Computed values

r2SCAN+rVV10 run on (C₂H₆)(CH₄)(HCl)₂(PCl₂F) [P1̄, No. 2], (101̄) slab finished: surface energy γ = 0.09 J/m2
GGA-PBEsol run on (101̄2)-oriented Ti₃SiB₄ surface [P6̄m2, No. 187] finished: surface energy γ = 3.10 J/m2
r²SCAN run on (100)-oriented Ag₂Cd₂GaAsTe₆ surface [Cm, No. 8] finished: surface energy γ = 0.20 J/m2
r²SCAN run on (110)-oriented Fe₁₄CoAl surface [Cmmm, No. 65] finished: surface energy γ = 2.56 J/m2
r2SCAN+rVV10 run on (010)-oriented nitrosyl fluoride surface [Pnma, No. 62] finished: surface energy γ = 0.14 J/m2
r2SCAN+rVV10 run on Mo2Tc [P-3m1], (10-10) surface finished: surface energy γ = 3.34 J/m2
r²SCAN run on (011)-oriented GeSeS surface [I2₁2₁2₁, No. 24] finished: surface energy γ = 0.45 J/m2
r2SCAN+rVV10 run on (001)-oriented Hf₂Si₃ surface [Pmmn, No. 59] finished: surface energy γ = 2.05 J/m2
r2SCAN+rVV10 run on (202̄3)-oriented AcInGa surface [P6₃mc, No. 186] finished: surface energy γ = 1.08 J/m2
r²SCAN run on Mg2BeSi3P6 [I-42d], (106) surface finished: surface energy γ = 0.91 J/m2
r²SCAN run on (1̄21)-oriented TiTa₂O₄N₂ surface [P1̄, No. 2] finished: surface energy γ = 1.42 J/m2
r²SCAN run on (112)-oriented FeCoNi₂ surface [P4₂/mmc, No. 131] finished: surface energy γ = 2.37 J/m2